Calculated properties

r²SCAN+SOC predicts that a neutral Rh vacancy in TiRh2Al8 (Immm) (33-atom cell, from the pure elements) (remark: doubtful: it includes the strain energy of another functional's geometry) has a formation enthalpy of 3.75 eV. PET-MAD-S 1.6 (machine-learned potential) predicts that a neutral vacancy on the In sublattice (next to 2 N) in In2Ga2N3As (Cm) (32-atom host supercell, chemical potentials taken from the elemental phases) has a formation enthalpy of 0.73 eV. PET-OMat-S (machine-learned potential) predicts that a neutral Ag antisite on the Ni site (6-fold site) in AgNi5Se8 (I-4m2) (28-atom host supercell, chemical potentials taken from the elemental phases) has a formation enthalpy of 1.42 eV. r2SCAN gives a neutral Y antisite on the Ni site (site 3 of 4) in Y3PtNi8 (Cm) (36-atom host supercell, chemical potentials taken from the elemental phases) a formation enthalpy of 1.51 eV. SCAN predicts that a neutral Mn vacancy (site 2 of 2) in NbMn2 (P63/mmc) (36-atom cell, Nb-rich) (remark: doubtful: it includes the strain energy of another functional's geometry) has a formation enthalpy of 2.16 eV. r2SCAN predicts that a neutral Mg antisite on the Y site in MgLa2Y (C2/m) (32-atom host supercell, chemical potentials taken from the elemental phases) has a formation enthalpy of 0.14 eV. vdW-DF2 predicts that a neutral Ag vacancy (site 1 of 3) in Ba2Ag4Zn3Ga (P-4m2) (30-atom cell, from the pure elements) (remark: doubtful: it includes the strain energy of another functional's geometry) has a formation enthalpy of 0.08 eV. WC gives a neutral vacancy on the Si sublattice in TiSi (Cmmm) (32-atom supercell, Ti-rich conditions) (remark: doubtful: it includes the strain energy of another functional's geometry) a formation enthalpy of 1.02 eV. PET-OMAD-S (machine-learned potential) gives a neutral Se vacancy (site 3 of 7) in TaW3SSe7 (Cm) (24-atom cell, from the pure elements) (remark: doubtful: it includes the strain energy of another functional's geometry) a formation enthalpy of 3.01 eV. r²SCAN+rVV10 gives a neutral Ta-on-Fe antisite in Mg2FeTaO6 (R3) (40-atom cell, from the pure elements) (remark: not the ground state) a formation enthalpy of -3.17 eV. r2SCAN predicts that a neutral vacancy on the Be sublattice (12-fold site) in Be17Zr2 (R-3m) (38-atom supercell, Be-rich conditions) has a formation enthalpy of 2.11 eV. HSE06 predicts that a neutral Cr antisite on the Sb site in CrMnSb2O8 (Cmmm) (24-atom host supercell, chemical potentials taken from the elemental phases) (remark: not the ground state; doubtful: it includes the strain energy of another functional's geometry) has a formation enthalpy of 0.31 eV. PET-OMat-S (machine-learned potential) gives a neutral Zn-on-Cu antisite (site 3 of 4) in Cu9ZnGa2 (P4/mmm) (48-atom cell, from the pure elements) a formation enthalpy of 0.12 eV. PBEsol gives a neutral vacancy on the Al sublattice (site 2 of 2) in GaAl3Sb4 (I-42m) (32-atom host supercell, chemical potentials taken from the elemental phases) (remark: doubtful) a formation enthalpy of 2.18 eV. HSE06 predicts that a neutral vacancy on the U sublattice in UPdGa (P31m) (27-atom host supercell, chemical potentials taken from the elemental phases) (remark: doubtful: it includes the strain energy of another functional's geometry) has a formation enthalpy of 3.10 eV. r2SCAN gives a neutral vacancy on the Cd sublattice (site 2 of 2) in Mg2CdZnO4 (Pm) (32-atom host supercell, chemical potentials taken from the elemental phases) a formation enthalpy of 5.34 eV. r2SCAN gives a neutral vacancy on the Ga sublattice (site 5 of 7) in InGa7P2As6 (P1) (32-atom host supercell, chemical potentials taken from the elemental phases) (remark: doubtful) a formation enthalpy of 4.08 eV. r2SCAN predicts that a neutral vacancy on the In sublattice (site 6 of 7) in In7NP3As3 (Imm2) (28-atom host supercell, chemical potentials taken from the elemental phases) (remark: doubtful: the cell isn't fully relaxed) has a formation enthalpy of 4.11 eV. MACE-MPA-0 (machine-learned potential) predicts that a neutral vacancy on the Ni sublattice (next to 9 Ni and 2 P) in LaNi8P2 (C2/m) (33-atom host supercell, chemical potentials taken from the elemental phases) has a formation enthalpy of 1.17 eV. WC predicts that a neutral vacancy on the Sr sublattice in SrNi3Si2 (P6_3/mmc) (36-atom host supercell, chemical potentials taken from the elemental phases) (remark: doubtful: it includes the strain energy of another functional's geometry) has a formation enthalpy of 3.67 eV. PET-OMat-S (machine-learned potential) predicts that a neutral Pt vacancy (10-fold site) in Pt3Ni5GeSi3 (Pm) (24-atom cell, from the pure elements) (remark: doubtful: a label or description may not fit the structure that was computed) has a formation enthalpy of 1.26 eV. r2SCAN predicts that a neutral vacancy on the N sublattice (site 5 of 5) in Ti5NbCN5 (P3m1) (48-atom host supercell, chemical potentials taken from the elemental phases) has a formation enthalpy of 3.05 eV. PET-MAD-S 1.6 (machine-learned potential) gives a neutral Ga antisite on the In site in InGa3P4 (P-4m2) (32-atom host supercell, chemical potentials taken from the elemental phases) a formation enthalpy of -0.36 eV. rVV10 gives a neutral vacancy on the Sn sublattice (site 2 of 3) in Ti2Sn3SSe9 (P1) (30-atom host supercell, chemical potentials taken from the elemental phases) a formation enthalpy of 2.54 eV. r²SCAN+SOC predicts that a neutral native Cd interstitial in Cd7Se6Te (R3m) (42-atom host supercell, chemical potentials taken from the elemental phases) (remark: doubtful: it includes the strain energy of another functional's geometry) has a formation enthalpy of 1.97 eV. PBEsol predicts that a neutral K antisite on the Sn site (6-fold site) in KNaSn2Cl6 (R3) (30-atom host supercell, chemical potentials taken from the elemental phases) has a formation enthalpy of -1.43 eV. HSE06+D3(BJ) gives a neutral Se vacancy (site 2 of 2) in TaSe2H (R3m) (28-atom cell, from the pure elements) (remark: doubtful: it includes the strain energy of another functional's geometry) a formation enthalpy of 3.38 eV. r2SCAN predicts that a neutral vacancy on the Ba sublattice (8-fold site) in Ba5Ge2Bi (I4/mcm) (32-atom host supercell, chemical potentials taken from the elemental phases) has a formation enthalpy of 1.24 eV. r2SCAN gives a neutral Zn vacancy (site 1 of 3) in Cd4Zn3Se2Te5 (R3m) (42-atom cell, from the pure elements) a formation enthalpy of 2.66 eV. PET-MAD-S 1.6 (machine-learned potential) predicts that a neutral native Te interstitial in Cd3ZnSTe3 (R3m) (32-atom host supercell, chemical potentials taken from the elemental phases) has a formation enthalpy of 1.59 eV. PBEsol predicts that a neutral native Hg interstitial in MgHg6Te7 (Cm) (42-atom host supercell, chemical potentials taken from the elemental phases) has a formation enthalpy of 1.20 eV. r²SCAN+rVV10 predicts that a neutral vacancy on the P sublattice (next to 1 Al and 3 In) in In4Ga3AlP8 (Cm) (32-atom host supercell, chemical potentials taken from the elemental phases) (remark: doubtful) has a formation enthalpy of 2.86 eV.